Calculated properties

α-cristobalite SiO₂ (101) with silanol number αOH = 4.9 nm⁻² (single silanols), Hf atom (in C7H12HfN; bonded to H, N and 5 C, and to O of the surface) of the adsorbed product of the step O-Hf(C5H5)(NMe2)2* + H2 → O-HfH(C5H5)(NMe2)* + HNMe2 (earlier: HfCp(NMe2)3 binds at O-H and loses NMe2 as HNMe2), coverage = 0.61/nm2 by HSE06 ΔSCF on r2SCAN+rVV10 geometries (remark: its lab check passed, but had no case like this; its calibration, in a metal, may not carry over; the product may have lower forms; less sure for a transition metal in a compound) → Hf 4f7/2 binding energy (referenced to the vacuum level of the adsorbate-free surface, calibrated to one measured line) 21.47 eV
bare monoclinic HfO2(-111), surface Hf atom (bonded to 6 O, and to C of the adsorbate; 1.4 Å below the adsorbate-free surface's top heavy atom) beside intact adsorbed Ru(EtCp)2, coverage 0.76 per nm² by HSE06 ΔSCF on r2SCAN+rVV10 geometries (remark: its lab check passed, but had no case like this; its calibration, in a metal, may not carry over; less sure for a transition metal in a compound) → Hf 4f7/2 binding energy (referenced to the vacuum level of the adsorbate-free surface, calibrated to one measured line) 21.64 eV